Computed values

## monoclinic hafnia, ($\mathrm{V_{O}}$–$\mathrm{W_{Hf}}$) defect complex, at the O site with 4 Hf neighbors (average distance 2.20 Å), spin moment 2 μB in the +2 charge state and 1 μB in the +1 charge state, with the +2 charge state in a metastable structure
HSE06 + one-dimensional multiphonon theory results
remark: other routes probably dominate; such values missed their lab check badly, and real capture can be far faster
electron-capture cross section of the +2 charge state at 300 K, direct multiphonon process: 1.7e-20 cm²
electron-capture cross section of the +2 charge state at 150 K, direct multiphonon process: 1.7e-21 cm²
electron-capture cross section of the +2 charge state at 450 K, direct multiphonon process: 1.4e-19 cm²
electron capture coefficient C$_{n}$ at 300 K by direct multiphonon capture, initial charge state +2: 1.6e-13 cm³/s
activation energy of the electron capture cross-section near 300 K, charge state +2: 0.12 eV